Calculated properties

HfNiRhZn in F-43m / r²SCAN / N(E$_F$) with SOC: 0.67 per eV per atom / cohesive energy with SOC: 4.93 eV per atom